First-principles data

* TaNbW2 [C2/m], C2/m order with 44% unlike pairs: SCAN density of states within about 0.4 eV of the Fermi level 0.652 states/eV per atom
* MnPdSb [I-4m2], at the lattice parameters of CuMnSb: PBEsol mean distance to the nearest neighbour 2.590 Å, mean distance from the Pd site to its 8 nearest neighbours 2.590 Å
* CuGeInS<sub>4</sub> [I-4], +1.2% (001) biaxial strain: PBE (remark: doubtful) hole mass (harmonic mean over directions) 0.535 m_e
* sinoite (N<sub>2</sub>OSi<sub>2</sub>), +3.6% (010) biaxial strain: GW (G₀W₀@PBE) calculated band gap 6.39 eV